DFT results

Compound	Symmetry	Case	Method	Remark	Result
ReSiB2P3	P63mc	(11-20) surface	r²SCAN	-	γ_surf 2.23 J m⁻²
CdSb2O4	P2/m	-	r2SCAN+D4	-	magnetic moment 0.00 μ_B/atom
CsPd3Hg5	P6/mmm	(10-10) surface	r²SCAN	-	γ_surf 0.49 J m⁻²
MnNi5	P2/m	-	r²SCAN	-	magnetic moment 1.22 μ_B/atom
NdLuO2Se	Pnnm	-	HSE06	4f levels left out	calculated direct band gap 2.96 eV
single Sn dopant in HfO2 at a relative chemical potential Δμ(O) of −4 eV	-	-	VASP (HSE06 single points, Freysoldt)	-	thermal depth of the first trapped electron 0.770 eV; first-electron optical trap depth 1.93 eV; BE 0.000 eV
YCo2B2	I4/mmm	-	PBE	-	enthalpy of formation -0.58 eV per atom
ErPd2Si2	I4/mmm	-	r²SCAN	-	enthalpy of formation -0.96 eV per atom